{"formula": "RhPt3", "sg": "Pmmm", "xc": "r2SCAN+D3(BJ)-ATM", "formation energy [eV/atom]": -0.01}
{"formula": "AlB3Sb2As2", "sg": "Cm", "xc": "PET-OMAD-S (machine-learned potential)", "formation energy [eV/atom]": 0.26}